Q: What does LC-ωPBE give for In5GaP3As3 (Pm, #6)?
A: The calculated largest E_g near the Fermi energy is 5.600 eV and the calculated E_LUMO − E_HOMO is 5.600 eV.

Q: What does rMS-RPBEl give for Ge substituting for Se (Ge_Se) (6-fold site) in Sb2Se2Te (R3m, #160) (1/14 substitution)?
A: The calculated largest E_g near the Fermi energy is 0.420 eV and the calculated E_LUMO − E_HOMO is 0.000 eV.

Q: What does DD-RSH-CAM give for In2Si2O7 (C2/m)?
A: The calculated largest E_g near the Fermi energy is 6.403 eV and the calculated E_LUMO − E_HOMO is 6.403 eV.

Q: What does DFT (r2SCAN) give for Ga substituting for Si in K2NiF4-type Ca2SiO4 (I4/mmm) (1 in 5)?
A: The calculated largest E_g near the Fermi energy is 5.007 eV and the calculated E_LUMO − E_HOMO is 0.000 eV.

Q: What does hybrid DFT (HSE06) give for KNaTa2O6 (Amm2, #38)?
A: The calculated largest E_g near the Fermi energy is 3.715 eV and the calculated E_LUMO − E_HOMO is 3.715 eV.

Task: estimate the DFT (PBEsol) result for Y substituting for Ta in wolframite InTaO4 (P2/c) (1 in 4).
Answer: calculated largest E_g near the Fermi energy 3.606 eV and calculated E_LUMO − E_HOMO 0.000 eV

Q: What does DD-RSH-CAM give for Hg substituting for In (Hg_In) (4-fold site) in In3AlSe6 (Cm, #8) (1/12 substitution) (remark: doubtful: the run may have ended in a false, metastable or unconverged electronic or spin state)?
A: The calculated largest E_g near the Fermi energy is 0.932 eV and the calculated E_LUMO − E_HOMO is 0.000 eV.

Task: estimate the HSE12 result for KInTe2 (I4/mcm).
Answer: calculated largest E_g near the Fermi energy 2.120 eV and calculated E_LUMO − E_HOMO 2.120 eV

Task: estimate the DFT (PBEsol) result for Lu2GeSiO7 (Cm, #8).
Answer: calculated largest E_g near the Fermi energy 4.220 eV and calculated E_LUMO − E_HOMO 4.220 eV

Task: estimate the hybrid DFT (HSE06) result for a neutral Sc-on-In antisite (site 1 of 2) in ScIn2N3 (P3m1) (24-atom cell).
Answer: calculated largest E_g near the Fermi energy 1.990 eV and calculated E_LUMO − E_HOMO 1.990 eV

Q: What does hybrid DFT (HSE06) give for In substituting for Zn (In_Zn) in chalcopyrite zinc tin arsenide (I-42d, #122) (1/8 substitution)?
A: The calculated largest E_g near the Fermi energy is 0.474 eV and the calculated E_LUMO − E_HOMO is 0.000 eV.
When undoped ZnSnAs2 (I-42d) is measured, the band gap is 0.73 eV.

Task: estimate the LAK result for Zn substituting for Hg (Zn_Hg) (next to 2 Se and 2 Te) in CdHgSeTe (P2, #3) (1/6 substitution).
Answer: calculated largest E_g near the Fermi energy 0.713 eV and calculated E_LUMO − E_HOMO 0.713 eV